Calculated properties

According to PBE0-D3(BJ)//ωB97X-D3(BJ), gas-phase MoCl₅(NCO) fragmentation yielding MoCl₅ and NCO (remark: not checked against measurements) has a BDE at 0 K of 1.67 eV.
According to HSE06//r²SCAN+rVV10, rearranged fluorinated m-HfO₂(1̄11) with surface F, after 2.3 O/nm² are each replaced by 2 F (1.31 nm^2 surface supercell) (remark: a rebuilt layer, which a real surface needn't reach) has a ΔE_vac vs. the unmodified surface (referenced to the potential deep in the slab) of -0.92 eV.
At the LAK on r²SCAN geometries level, an O atom (neighbours Ga at 1.79 Å (which has 3 O), Zn at 2.01 Å (4 O), In at 2.16 Å (6 O); 3.21 Å from the defect) at an O vacancy (charge +1; the missing O was bonded to 2 In, 1 Ga and 1 Zn; nearest metals Ga at 2.1 Å, In at 2.2 Å, In at 2.5 Å, Zn at 2.5 Å and In at 3.5 Å) in amorphous In-Ga-Zn-O (In:Ga:Zn = 5:1:3) (remark: not checked against measurements; a learned potential made the glass; the structure isn't a minimum in HSE06; it may ionize in a larger cell; this form is never the stable one in HSE06) shows a ¹⁷O a_iso of -31.0 MHz, a smallest-magnitude principal value of the ¹⁷O hyperfine tensor of -23.3 MHz, a ¹⁷O hyperfine principal value (intermediate in magnitude) of -23.6 MHz and a principal value of A(¹⁷O) with the largest magnitude of -46.2 MHz.
According to RPBE, a single Ni adatom at an A step (with a square microfacet) of Ni(111) has a relative energy of the lower-edge step site (terrace = 0) of -0.807 eV.
According to hybrid DFT (HSE06), substitutional selenium in diamond-cubic germanium (remark: an unsure finite-size correction; a charge may not be stable; this method missed its lab check on levels) has a zero-phonon energy for electron capture at a centre of charge +2 of 0.48 eV.
At the detailed balance with unit sticking on optB88-vdW//rev-vdW-DF2 level, SiH2F2 adsorbed on Ni/Si-terminated NiSi(111) (remark: the same calculation in rev-vdW-DF2 missed its lab check on binding energies) shows a log₁₀ of the desorption rate coefficient in s⁻¹ at 200 °C of 12.1, a log₁₀ of the desorption rate coefficient in s⁻¹ at 300 °C of 12.5 and a log₁₀ of the desorption rate coefficient in s⁻¹ at 400 °C of 12.8.
At the r²SCAN+rVV10//rev-vdW-DF2 level, the reaction Ru(Me-amd)(CO)2* → Ru(CO)2* + Me-amd* on Ru(0001) (Me-amd: N,N'-dimethylacetamidinate) (remark: this method puts whole depositions too far uphill) shows a ΔE_rxn (species adsorbed separately) of -0.02 eV.
At the CCSD(T)//ωB97X-D3(BJ) level, gaseous GeFI3 (name: fluorotriiodogermane) (remark: not checked against measurements) shows an adiabatic ionization energy of 9.52 eV and an AEA of 2.44 eV.